Within rev-vdW-DF2, the (001) surface of Ta2Al (space group I41/amd) (19.4 Å film) is found to have a work function of 4.75 eV.
Within PBEsol+SOC, a (110) film of CaLaS2 (about 12 Å thick ({100} on the underlying cubic axes), with Pb for the outermost Ca) is found to have a work function of 2.40 eV.
Within PBEsol+SOC, a (100) slab of tetragonal uranium dibismuthide (UBi2) (space group #129) (slab thickness = 8.8 Å) (remark: not the ground state; doubtful: the cells may differ in a second way, such as a distortion that only some of them made, so their differences needn't come from the stated change) is found to have a work function of 4.37 eV.
Within DFT-PBEsol, the (10-10) surface of ThPtAl (space group P-62m) (6.2 Å film) is found to have a work function of 2.99 eV.
Within r2SCAN+rVV10, an orthorhombic intermetallic Ti3In(100) slab (space group #59) (slab thickness = 11.8 Å) is found to have a work function of 4.40 eV.
A slab cut parallel to the (010) plane of Sr2Ag2Ge (strontium silver germanide) (thickness ≈ 12 Å, indices referred to the ordered cell, Zn substituted for the outermost Ag) was studied in DFT (r2SCAN), where its work function equals 2.86 eV.
an orthorhombic intermetallic ScPtGa(010) slab (space group #62) (slab thickness = 8.7 Å) was studied in HISS+SOC, where its work function equals 4.50 eV.
Within hybrid DFT (HSE06), a (101) slab of tetragonal BaNiAuP (barium nickel gold phosphide) (space group #129) (slab thickness = 11.0 Å) (remark: doubtful: this k-mesh is coarse for a metal) is found to have a work function of 2.95 eV.
a rhombohedral intermetallic BaPd2Au(10-10) slab (space group #166) (slab thickness = 8.0 Å) was studied in DFT (LDA), where its work function equals 3.68 eV.
Within DFT (r2SCAN), a tetragonal intermetallic VW8(100) slab (space group #139) (slab thickness = 14.1 Å) is found to have a work function of 4.19 eV.
Within DFT-PBEsol, a (100) slab of tetragonal SrMoNiP2 (strontium molybdenum nickel phosphide) (space group #119) (slab thickness = 5.8 Å) is found to have a work function of 3.94 eV.
Within DFT (r2SCAN), a tetragonal intermetallic Sc5PtAu4(101) slab (space group #123) (slab thickness = 9.9 Å) is found to have a work function of 3.65 eV.
Within hybrid DFT (HSE06), a monoclinic intermetallic Sr2Ag(110) slab (space group #12) (slab thickness = 12.0 Å) is found to have a work function of 2.51 eV.
The (110) surface of Zr2MnCu (space group P4/mmm) (9.0 Å film) was studied in BLYP, where its work function equals 3.66 eV.
A (001) slab of orthorhombic LaFeSi2 (lanthanum iron silicide) (space group #63) (slab thickness = 10.0 Å) was studied in rVV10, where its work function equals 3.90 eV.
Within DFT-PBEsol, a (010) slab of orthorhombic titanium aluminide (TiAl) (space group #51) (slab thickness = 5.8 Å) is found to have a work function of 4.01 eV.